formula; symmetry; case; functional; remark; result
(1 1 0)-oriented BaCuGa2 surface; Cmcm, orthorhombic; slab thickness = 7.8 Å; HSE06; -; theoretical energy band gap 0.0 eV
CaZr4Zn5; P4/mmm; (101) surface, 9.9 Å film; AM05; doubtful: it includes the strain energy of another functional's geometry; specific surface energy 2.0 J/m2
(0 1 0)-oriented AgCuAl surface; P2_1/m, monoclinic; slab thickness = 11.0 Å; PBEsol; doubtful; near-Fermi-level density of states (DOS, window half-width ≈ 0.2 eV) 0.258 states/eV per atom
(1 0 0)-oriented BaIr2As2 surface; I4/mmm, tetragonal; slab thickness = 6.1 Å; r2SCAN+rVV10+SOC; -; WF 3.9 eV
(11-20)-oriented PtPd surface; P-6m2, hexagonal; slab thickness = 4.1 Å; r2SCAN; -; specific surface energy 2.0 J/m2
Ti4Mo3; R-3m, rhombohedral; -; SevenNet-l3i5 (machine-learned potential); -; compression modulus 178 GPa
HfTi2SnS8; P2/m, monoclinic; O_i^{×}, cell size N_atoms = 24; PBEsol0; -; "theoretical widest DOS gap near the Fermi level EF 1.091 eV; theoretical electronic gap between occupied and empty levels 1.091 eV"
ScIrGa; Pnma; (100) surface, 6.3 Å film; HSE06; doubtful: it includes the strain energy of another functional's geometry; specific surface energy 1.6 J/m2
ZrMoSe4; Cm, monoclinic; -; r2SCAN+D3(BJ); -; volume per atom 23 Å³/atom
(11-20)-oriented VHf2TaC4 surface; R-3m, rhombohedral; slab thickness = 6.3 Å; HSE06; -; theoretical energy band gap 0.0 eV
WInO4; P2_1/c, monoclinic; -; r2SCAN+rVV10; -; volume per atom 12 Å³/atom
Pb8Se3Te5; P2/m; neutral Pb vacancy (site 3 of 5), 32-atom cell, from the pure elements; PET-OMAD-S (machine-learned potential); -; energy of formation 1.5 eV